Computed values

| Crystal | System | Theory | Born effective charge Z* of Mn (average) [e] | Born effective charge Z* of Hf (average) [e] | Born effective charge Z* of Zr (average) [e] | Born effective charge Z* of O (average) [e] |
|---|---|---|---|---|---|---|
| polar orthorhombic Hf0.5Zr0.5O2 (space group 29) with cation-site Mn at 3.12% and compensating O vacancies on 1.56% of the O sublattice | stress-free, one quasi-random Zr16Hf15MnO63 cell | r²SCAN+rVV10 | 2.45 | 5.23 | 5.31 | -2.63 |